First-principles data

| formula | symmetry | system | theory | remark | result | experiment |
|---|---|---|---|---|---|---|
| SnSb2Se3S | Pnma, orthorhombic | - | r2SCAN+rVV10 | - | formation energy -0.34 eV per atom | - |
| WS4 | P1, triclinic | - | r2SCAN+rVV10 | - | crystallographic density D_x 4.43 g cm⁻³; decomposition energy (negative if stable) 27 meV atom⁻¹; cohesive energy (E_coh) 4.66 eV per atom | - |
| SrO | Pm-3m | - | DD-r2SCANH with spin-orbit coupling | - | computed E_gap 5.37 eV | SrO (NaCl type, Fm-3m): band gap 6.0 eV (approximate) |
| Hg3CdO4 | R-3m, rhombohedral | - | HSE | - | computed minimum direct energy gap 0.90 eV | - |
| Sc2SnO5 | P-1 | no spin | r2SCAN+rVV10 | - | computed minimum direct energy gap 4.34 eV | - |
| InGaO2 | I4/mmm | - | r²SCAN | - | formation energy -1.53 eV per atom | - |
| GeV3OS4 | Amm2 | - | r2SCAN+rVV10 | - | net spin moment 0.00 μB per atom | - |
| CuInSn2SiN4 | P21, monoclinic | - | r2SCAN+rVV10 | - | volume per atom 14.8 Å³/atom | - |
| K4Sr8Nb5V7O36 | I-4m2 | - | r²SCAN | - | crystallographic density D_x 5.16 g cm⁻³; decomposition energy (negative if stable) 21 meV atom⁻¹; cohesive energy (E_coh) 6.04 eV per atom | - |
| ZnHfO3 | Imma, orthorhombic | - | r²SCAN | - | volume per atom 12.4 Å³/atom | - |
| Pt3RhO5 | P42/m, tetragonal | - | r²SCAN | the magnetic order is undecided | net spin moment 0.00 μB per atom | - |
| BaIrO5 | P-1, triclinic | - | r²SCAN | - | net moment per magnetic atom from an unconstrained noncollinear calculation 0.00 μ_B | - |